Crystal; Space group; Case; Method; Remark; Result; lab value
RuB (ruthenium monoboride); P-6m2; (11-20) facet, 7.1 Å thick; SevenNet-0 (machine-learned potential); -; E_surf 2.47 J/m^2; -
4H-SiC; P63mc; -; PBE0; -; "computed maximum gap around the Fermi energy 3.890 eV; computed energy separation between the highest filled and lowest empty states 3.890 eV"; band gap = 3.26 eV (4H, 300 K)
Pd2P; Fm-3m; -; PET-OMat-S (machine-learned potential); -; "Hill shear modulus 23.62 GPa; Young's modulus E in the Hill approximation 67.39 GPa; C11 167.3 GPa; C12 145.4 GPa; C44 39.28 GPa; Hill-averaged Poisson ratio 0.426"; -
CaPdGe; P21/c; -; DFT-PBEsol; -; lowest zone-center optical phonon frequency (negative if imaginary) 53.93 cm-1; -
ordered Ta0.5Nb0.5C; I41/amd; (101) facet, 11.9 Å thick; DFT-r2SCAN; -; work function φ 3.67 eV; -
Ba2Mg2SiGe; Pmc21; -; DFT-PBEsol; -; formation energy -0.45 eV/atom; -
Pd2Ni3GeSi3; Amm2; (010) facet, 21.5 Å thick; DFT-PBEsol; -; E_surf 1.78 J/m^2; -
Mo3RuN4; P-6m2; -; DFT-r2SCAN; -; formation energy -0.25 eV/atom; -
TiCu2; P63/mmc; Fe substituting for Cu (site 1 of 2), 1 in 24; DFT-PBEsol; doubtful; "near-Fermi-level density of states (DOS, window half-width ≈ 0.4 eV) 1.056 states/eV per atom; spin polarization near the Fermi level 24.74 %; total magnetization of the cell 13.54 Bohr magnetons; largest atomic spin magnetic moment 1.716 Bohr magnetons"; -
In2AlGaS3Se; -; sheet; DFT-PBEsol; -; CBM effective mass 0.26 m₀; -
CdAl4P4Se; R3m; neutral P vacancy (site 2 of 4), 40-atom cell; rev-vdW-DF2; doubtful: the moment doesn't fit the electron count, so bands are partly filled on this k-mesh; "computed maximum gap around the Fermi energy 0.419 eV; computed energy separation between the highest filled and lowest empty states 0.000 eV"; -
Au3Cu2; C2/m; -; vdW-DF-cx; doubtful: it includes the strain energy of another functional's geometry; formation energy -0.03 eV/atom; -
Y2CN2O2; P-3m1; (11-20) facet, 3.7 Å thick; DFT-PBEsol; -; ionization energy 5.26 eV; -
Ca2PdZn4Si3; P-4m2; substitutional gold impurity at the zinc site (site 3 of 3), 1 in every 12 substituted; DFT-r2SCAN; -; energy of substitution -0.32 eV; -
Pd2SnSe3; P-3; neutral vacant palladium site (next to 4 Se and 2 Sn), 36-atom supercell; DFT-PBEsol; -; near-Fermi-level density of states (DOS, window half-width ≈ 0.4 eV) 0.440 states/eV per atom; -
Pd4NiCuSn2; Pmmm; -; DFT-r2SCAN; -; formation energy -0.34 eV/atom; -